We ran PET-OMat-S (machine-learned potential) on Ba2FeNbO6 (space group P4/mmm) (+2.4% uniaxial strain along [001]) (remark: not the ground state) and found that its E$_{strain}$ is 3.571 meV atom⁻¹ and its axial stress under uniaxial loading (tensile positive) is 3.303 GPa.

We ran rigid-ion Morse (force field) on ZrSi$_2$O$_6$ (space group #21) (at 4.5 GPa) and found that its average volume per atom is 17.0 Å^3/atom.

When HgZnSTe (space group P3m1) (+1.5% biaxial strain in the (0001) plane) is calculated with DFT (PBEsol), the average volume per atom is 27.2 Å^3/atom.

When SnGeSi$_2$O$_8$ (space group #47) (+2.4% uniaxial strain along [010]) is calculated with rSCAN, the electron effective mass m* is 0.32 m_0.

We ran DFT (r2SCAN) on a 2D slab of Sn$_3$Se$_4$S$_2$ (+1% uniaxial strain in its plane, at right angles to a shortest lattice vector) and found that its transverse in-plane strain ε$_{trans}$ is -0.253 %.

We ran DFT (PBE) on cubic lead titanate (at 7.5 GPa) and found that its lowest zone-center optical phonon frequency (negative if imaginary) is -130.8 cm⁻¹.

When Bi2TiFeO6 (space group Amm2) is calculated with DFT (PBE), the maximum local spin moment is 3.396 μ_B.

When TiSn$_3$S$_8$ (space group #166) (on the lattice of ZrSn3S8) is calculated with DFT (PBEsol), the reciprocal of the direction-averaged inverse hole effective mass is 0.988 m_0.

When TiCoCu (space group Imma) is calculated with EAM (force field) (remark: without LO-TO splitting), the highest Γ-point phonon frequency is 395 cm⁻¹.

When a 2D slab of copper(II) selenide (on the lattice of FeSe) is calculated with hybrid DFT (HSE06), the computed E$_g$ is 0.00 eV.

We ran WC on Sr$_2$MgReO$_6$ (space group #225) and found that its net magnetic moment μ is 0.09 μB/atom.

In the lab, unstrained Se (hexagonal (grey, metallic), P3121) shows a static permittivity of 8.5 (at 3.3 cm wavelength). When selenium (space group #152) (+4.5% biaxial strain in the (0001) plane) is calculated with PBE+D3(BJ) (remark: doubtful), the ε(0) is 17.2.

We ran PET-MAD-S 1.6 (machine-learned potential) on TaVP$_2$ (space group #25) and found that its lowest zone-center optical phonon frequency (negative if imaginary) is 137.1 cm⁻¹.

When Co$_3$Pd$_2$Si$_{10}$ (space group #12) is calculated with MACE-MPA-0 (machine-learned potential), the VRH shear modulus G is 50.11 GPa, the isotropic Young's modulus in the Voigt–Reuss–Hill (VRH) scheme is 137.1 GPa, the elastic tensor component C$_{11}$ is 238.5 GPa, the elastic tensor component C$_{12}$ is 131.0 GPa, the elastic tensor component C$_{13}$ is 144.1 GPa and the elastic tensor component C$_{33}$ is 245.1 GPa.

We ran WC on Na$_2$Nb$_2$O$_3$Se$_3$ (space group #146) (remark: doubtful: it includes the strain energy of another functional's geometry) and found that its formation energy is -1.53 eV per atom.

Experiment gives NiS (P63/mmc) a formation enthalpy of -92.8 kJ/mol (NiAs type, 298 K). When NiAs-type nickel(II) sulfide (started as P63/mmc) is calculated with MACE-MPA-0 (machine-learned potential), the formation energy is -0.27 eV per atom.